Computed values

CH2C* on Si/Ti-terminated Ti5Si3(0001) / rev-vdW-DF2 (remark: the program warned about an electronic state; an adsorbed atom has sunk below the surface) / carbon–hydrogen bond length in the adsorbate: 1.13 angstrom
SiH3CH3 adsorbed on Si-terminated CoSi2(111) precovered with 3.6 CO per nm², 1.12 nm² cell / rev-vdW-DF2 / carbon–hydrogen bond length in the adsorbate: 1.10 angstrom / carbon–silicon bond length in the adsorbate: 1.88 angstrom / longest silicon-hydrogen bond length in the adsorbate: 1.50 angstrom